r²SCAN+D3(BJ) predicts that V2NbTaO10 (space group Amm2, #38) has a calculated VBM–CBM gap of 1.8 eV.

v2-sregTM predicts that K2NaOCl (space group P4/mbm, #127) has a calculated VBM–CBM gap of 1.3 eV.

LDA predicts that NbMoVS6 (space group Cm, #8) (-2% biaxial strain in the (001) plane) has a calculated VBM–CBM gap of 0.0 eV.

HSE06 predicts that NbAsP (space group P4/nmm, #129) (on the lattice of HfAsP) has a calculated VBM–CBM gap of 0.0 eV.

HSE06 gives PbSiO3 (space group Pm-3m, #221) a calculated VBM–CBM gap of 2.8 eV.

HSE03+SOC gives IrSc2Mg (space group P4/mmm, #123) (on the lattice of MgSc2Ni) a calculated VBM–CBM gap of 0.0 eV.

HSE12s predicts that NiPdP (space group P-62m, #189) has a calculated VBM–CBM gap of 0.0 eV.

PBEsol predicts that Sc2CH2 (space group P-3m1, #164) (+1% biaxial strain in the (0001) plane, other dimensions held) has a calculated VBM–CBM gap of 0.0 eV.

When In0.5Al0.5N (alloy, wurtzite, P63mc) is measured, the optical gap is 2.56 eV (film, sputtered on sapphire, degenerate n-type 10^20-10^21 cm-3, Burstein-Moss shifted). HSE06 predicts that ordered In0.5Al0.5N (space group R-3m, #166) has a calculated VBM–CBM gap of 3.1 eV.

HSE06 predicts that VAu3Se4 (space group P-43m, #215) (+0.75% biaxial strain in the (110) plane) has a calculated VBM–CBM gap of 1.2 eV.

HSEsol predicts that SnGe2Te3 (space group Cm, #8) has a calculated VBM–CBM gap of 0.6 eV.

HSE06 gives Zr2TaSiC4 (space group P3m1) (+3% biaxial strain in the (11-20) plane) a calculated VBM–CBM gap of 0.0 eV.

PBEsol gives Cd2Hg3Zn3Se8 (space group P3m1) (on the lattice of Cd2Hg3Zn3S8) (remark: doubtful: the gap is so narrow that the bands may be crossed or inverted) a calculated VBM–CBM gap of 0.0 eV.

HSE06 predicts that GaYCO (space group R-3m, #166) has a calculated VBM–CBM gap of 1.6 eV.

r²SCAN+SOC predicts that LaRh2ZnIn2 (space group Cccm) has a calculated VBM–CBM gap of 0.0 eV.

LDA gives ZnCuAgSiTe4 (space group I-4, #82) (remark: doubtful: the gap is so narrow that the bands may be crossed or inverted) a calculated VBM–CBM gap of 0.1 eV.